Computed values

We ran DFT-r2SCAN on C1 Ti3 Zn1 in Pm-3m and found that its net magnetization is 0.00 μB per atom.
We ran DFT (LDA) on In2 Mg1 Pd2 Sn1 in R3m and found that its net magnetization is 0.00 μB per atom.
We ran DFT-PBE on As5 Cs1 Lu1 Th3 in R3m and found that its net magnetization is 0.00 μB per atom.
We ran r2SCAN+rVV10 on As1 Sc1 in P63/mmc and found that its net magnetization is 0.00 μB per atom.
When Ho3RuPt2 in P4/mmm is calculated with DFT-r2SCAN (remark: 4f moments left out), the net magnetization is 0.00 μB per atom.
When Ge(SO4)2 in P-3 is calculated with r2SCAN+D4, the net magnetization is 0.00 μB per atom.
When Ba1 Bi1 Pt1 Sr1 in F-43m is calculated with DFT-r2SCAN (remark: the magnetic order is undecided), the net magnetization is 0.06 μB per atom.
When F4 Hg1 O2 Te1 in P-1 is calculated with r2SCAN+rVV10, the net magnetization is 0.00 μB per atom.